## amorphous organosilicate dielectric (SiCOH) averaging 0.33 methyl groups per silicon atom (simulated as Si₃₀C₁₀O₅₅H₃₀), reaction Si-CH3 + CH3OH → Si-OCH3 + CH4 of one molecule with one Si-CH3 bond, at a typical Si–C linkage of 1.84 Å, target Si bonded to 3 O and 1 C, leaving C to 3 H and 1 Si, with Si–C–X angles of 109°, 111° and 112°
r2SCAN+rVV10 results
remark: this method missed its lab check on reaction energies; the glass is a bond-switching model
overall reaction energy from the separated molecule and glass to the reacted glass and gaseous by-product (negative if exothermic): -1.28 eV

## SiHI₂ on the Si-terminated (112) surface of tetragonal MoSi₂ bearing 2.4 (CH₃)₃CN species per nm², in-plane cell area 1.65 nm²
rev-vdW-DF2 results
shortest silicon-silicon bond from adsorbate to surface: 2.40 Å
r(I–Si) within the adsorbate: 2.52 Å
r(Si–H) within the adsorbate: 1.50 Å

## perovskite CaTiO3 with 1 Zn for Ti and 1 O vacancy in 8 formula units, lowest arrangement found, stress-free, space group P1, pseudocubic axes a ≤ b ≤ c
PBEsol results
remark: the same calculation in r2SCAN+rVV10 missed its lab check; the cell is polar, so this may be a frozen ferroelectric's response
frequency of the a-polarised soft phonon: 94 cm^-1
wavenumber of the soft transverse optical phonon polarised along b: 77 cm^-1
soft phonon frequency for polarization along c: 53 cm^-1
relative weight of the soft mode in the phonon part of the permittivity (E ∥ a): 0.32
soft-mode share of the b-axis lattice permittivity: 0.53
Δε_soft/ε_ion along c: 0.29

## Cl diffusion along the coincidence interface of Ir(111) with two sheets of graphene, lattice-matched at 13:16 surface cells with a 13.9° twist, mismatch strain of -0.5% and -0.5% taken up by graphene
RPBE+D4 results
remark: the same calculation in r2SCAN missed its lab check; an idealized interface; its electronic state is unsure; its dispersion energy is unsure
Q ∥ [-101] (incl. any defect formation): 0.59 eV
Q ∥ [1-21] (incl. any defect formation): 0.59 eV
minimum activation energy over directions, referenced to bulk diffusion: -3.60 eV
ΔQ + E_seg for the direction of lowest activation energy, with ΔQ = Q_gb − Q_bulk: -8.08 eV

## A-type La₂O₃, defect pair of an interstitial hydrogen atom and a nitrogen dopant on an oxygen site, charge -1, spin 1/2, on the O site with 6 La at a mean 2.73 Å, about C3v symmetry, nucleus: H with 1 N at 1.05 Å and 3 La at 2.38 Å, part of the defect and with the most spin
PBEsol on HSE06 geometries results
remark: this charge is never the stable one
¹H isotropic hyperfine coupling constant: 8.69 MHz
¹H dipolar hyperfine coupling T (A∥ = a_iso + 2T): 8.11 MHz
atomic spin population (Voronoi partitioning): 0.159 electrons

## amorphous indium-gallium oxide (1:1 In:Ga), In atom (bonded to 5 O; 2.71 Å from the defect) at interstitial H (charge -1; as a hydroxyl; nearest metals Ga at 2.5 Å, In at 2.5 Å, In at 2.7 Å, In at 2.7 Å and In at 2.8 Å)
LAK on r2SCAN geometries results
remark: such values missed their lab check, which had only other elements; a learned potential made the glass; it may ionize in a larger cell; metals trap two of the electrons, and in HSE06 such forms are almost never as stable as charge +1; includes a lasting rearrangement of the glass
¹¹⁵In quadrupole coupling C_Q (eQV_zz/h): 175 MHz

## ML WSe₂, one impact of a neutral 50 eV Ar atom, incidence along the surface normal, lateral distance 1.12 Å to an Se at the top and 1.16 Å to a W 1.7 Å below the top, slab temperature 0 K
r2SCAN molecular dynamics results
remark: not checked against measurements; one trajectory, not a mean
final kinetic energy of the scattered Ar atom: 4.71 eV
retained energy fraction of reflected Ar: 9.4 %
angle of reflection θ_r of Ar relative to the normal: 20 deg
change in flight direction of the Ar projectile on reflection: 160 deg
kinetic energy of the Se2 ejected from the front: 1.49 eV
exit angle of the Se2 ejected from the front (from the normal): 41 degrees

## the reaction CH3CH(CH3)OH* → CH3CH(CH2)OH* + H* on Mo(110) precovered with 1.7 PhEt per nm², 1.75 nm² cell, PhEt: ethylbenzene
r2SCAN+rVV10//rev-vdW-DF2 results
remark: the same calculation in rev-vdW-DF2 missed its lab check on clean surfaces' barriers; the search may have missed a lower arrangement of the layer; the clean surface's cell may differ in width
transition-state energy relative to that on the clean surface, both referenced to the gas phase: 0.34 eV